Calculated properties

Calculations on tricarbonyl(trimethylenemethane)ruthenium adsorbed on a full inhibitor layer of aniline (bound by aniline → C6H6N* + ½ H2; 2.7 per nm²) on bare W(110) (1.48 nm² cell, gas at 10 Pa) with transition-state theory on r²SCAN+rVV10 (remark: not checked against measurements; with estimated vibrations) yield a log10 of the equilibrium fractional coverage by the intact molecule at 250 °C, ignoring reactions of -7.5. Calculations on the reaction Ru(dmbd)(CO)3 → Ru(dmbd)(CO)2* + CO (Ru(dmbd)(CO)3 = tricarbonyl(2,3-dimethylbutadiene)ruthenium) on bare amorphous HfO$_2$ surface (supercell area of 1.19 nm²) with r²SCAN+rVV10 (remark: one patch of a glass that a learned potential made) yield a Bader charge on the reacting O atom in the transition state of -1.32 e, a Bader charge on the reacting Ru atom in the transition state of 0.90 e and a Bader charge on the reacting C atom in the transition state of 0.93 e. With transition-state theory on rev-vdW-DF2//r²SCAN+rVV10, we obtain for the reaction Ru(EtCp)(NC4H4) → C11H12NRu* + H* (by C-H scission, on the surface's metal atoms; Ru(EtCp)(NC4H4) = (ethylcyclopentadienyl)(pyrrolyl)ruthenium) at a full inhibitor layer of acetic acid (bound by AcOH → C2H3O2* + ½ H2; 5.6 per nm²) on pristine (100) surface of TiN (surface cell area 1.78 nm², p = 10 Pa) (remark: not checked against measurements; from a constrained structure, not a true saddle; its electronic state is in doubt; the final products' energy is unknown; with estimated vibrations) a log10(r$_{net}$ / s⁻¹) per site at 150 °C, competing reactions neglected of -49.1, a log10(r$_{net}$ / s⁻¹) per site at 250 °C, competing reactions neglected of -39.9 and a log10(r$_{net}$ / s⁻¹) per site at 350 °C, competing reactions neglected of -33.6. With ωB97M-V//r²SCAN+rVV10, we obtain for the reaction [C6H6O3P]* + Ru(tmm)(CO)3 → [C6H6O3P]Ru(tmm)(CO)2* + CO (Ru(tmm)(CO)3 = tricarbonyl(trimethylenemethane)ruthenium) at a full inhibitor layer of phenylphosphonic acid (bound by PhPO3H2 + OH* → PC6H6O3* + H2O; 3.4 per nm²) on OH-terminated amorphous SiO$_2$ (4.1 OH nm⁻²) (supercell area of 1.45 nm²) (remark: not checked against measurements; an unconfirmed saddle; one patch of a glass that a learned potential made; the slab has a lower form) a TS energy relative to separated reactants of 0.98 eV and an activation energy from the adsorbed state of 1.64 eV. With transition-state theory on r²SCAN+rVV10, we obtain for the reaction Co(CO)3(NO) → Co(CO)2(NO)* + CO* on bare Ru(0001) surface (surface cell area 1.01 nm², p = 10 Pa) (remark: this method missed its lab check on sticking probabilities; the saddle may be that of another motion) an Arrhenius parameter E$_a$ for the rate constant from the adsorbed state at 250 °C of 0.29 eV, a log10 of the attempt frequency for reaction from the adsorbed state in s⁻¹ at 250 °C of 13.5, a decadic logarithm of the rate coefficient in s⁻¹ for reaction out of the adsorbed state at 250 °C of 10.7, a log10 of the rate constant of the reverse reaction in s⁻¹ at 250 °C of 9.1 and a log10 of the site-normalized forward reaction rate in s⁻¹ at 250 °C, treating the reaction as irreversible of 4.2.